When BiLaO₂Se (space group No. 11) (+1.5% [001] uniaxial strain) is calculated with r2SCAN, the lowest optical phonon at the zone centre (negative if imaginary) is 60.28 cm⁻¹, the mean electronic relative permittivity is 6.519 and the long-wavelength refractive index (mean over directions) is 2.553. When Ga₂CuAsS₂ (space group No. 119) is calculated with HSE06, the lowest optical phonon at the zone centre (negative if imaginary) is 74.30 cm⁻¹. We ran PBEsol on In₂Ag₂SeS₃ (space group No. 5) ((001) plane strained biaxially by +0.5%) and found that its lowest optical phonon at the zone centre (negative if imaginary) is 29.11 cm⁻¹. When Tl₄CdSb₄Se (space group No. 160) is calculated with PET-MAD-S 1.6 (machine-learned potential), the lowest optical phonon at the zone centre (negative if imaginary) is 17.99 cm⁻¹.